{"compound": "AlBa3O7Sb", "space_group": "I4mm", "method": "HSE06 with spin-orbit coupling", "spin splitting at the bottom of the conduction band with the HSE06 hybrid functional [meV]": 0.000, "E_g (HSE06+SOC) [eV]": 2.98, "HSE06 spin splitting at the valence band maximum [meV]": 0.000, "Rashba spin-orbit coupling parameter at the top of the valence band in HSE06 [eV Å]": 0.00, "Rashba parameter at the conduction band minimum (HSE06) [eV Å]": 0.0377, "difference between the minimum direct gap and the fundamental gap (HSE06+SOC) [eV]": 0.37}
{"compound": "CdN2Si", "space_group": "Pna21", "method": "HSE06 with spin-orbit coupling", "spin splitting at the bottom of the conduction band with the HSE06 hybrid functional [meV]": 0.000, "E_g (HSE06+SOC) [eV]": 2.87, "HSE06 spin splitting at the valence band maximum [meV]": 0.000, "linear spin-splitting coefficient at the valence band maximum (HSE06) [eV Å]": 0.01, "linear spin-splitting coefficient at the conduction band minimum (HSE06) [eV Å]": 0.01, "difference between the minimum direct gap and the fundamental gap (HSE06+SOC) [eV]": 0.54}
{"compound": "As3Ga5Te3", "space_group": "Cm", "method": "HSE06 with spin-orbit coupling", "spin splitting at the bottom of the conduction band with the HSE06 hybrid functional [meV]": 14, "linear spin-splitting coefficient at the conduction band minimum (HSE06) [eV Å]": 1.003, "Rashba contribution to the spin texture at the conduction band edge (HSE06) [%]": 14, "single-axis share of the spin texture at the conduction band minimum in HSE06 [%]": 65, "HSE06-calculated overall uniaxial share of spin polarisation at the conduction band edge [%]": 59, "ΔE_valley (VBM, HSE06) [meV]": 0.000}
{"compound": "AlCNSi", "space_group": "P3m1", "method": "HSE06 with spin-orbit coupling", "spin splitting at the bottom of the conduction band with the HSE06 hybrid functional [meV]": 0.000, "E_g (HSE06+SOC) [eV]": 4.42, "HSE06 spin splitting at the valence band maximum [meV]": 0.000, "linear spin-splitting coefficient at the valence band maximum (HSE06) [eV Å]": 0.00, "difference between the minimum direct gap and the fundamental gap (HSE06+SOC) [eV]": 0.86, "ΔE_valley (VBM, HSE06) [meV]": 0.000}